AM05 run on Ba2LaNbO6(010) surface (C2/m), t_film = 6.1 Å (remark: doubtful: it includes the strain energy of another functional's geometry) finished: γ_surf = 0.9 J/m2
PBE run on HfW2TiO8(010) surface (Cmmm), t_film = 3.4 Å finished: electronic DOS in a window of about ±0.2 eV centered on the Fermi energy = 0.617 states/eV per atom